{"formula": "NaBa4Ta3O12", "sg": "Im-3m", "xc": "r²SCAN+rVV10", "volume [Å³ per atom]": 14.1}
{"formula": "La2Ni2GeP", "sg": "Amm2", "xc": "DFT (r2SCAN)", "volume [Å³ per atom]": 20.2}
{"formula": "CoPt4Cu7", "sg": "P2/m", "xc": "DFT (r2SCAN)", "volume [Å³ per atom]": 12.9}
{"formula": "ordered Cs0.5Rb0.5Ag3TeS", "sg": "Cm", "xc": "MACE-MPA-0 (machine-learned potential)", "volume [Å³ per atom]": 35.6}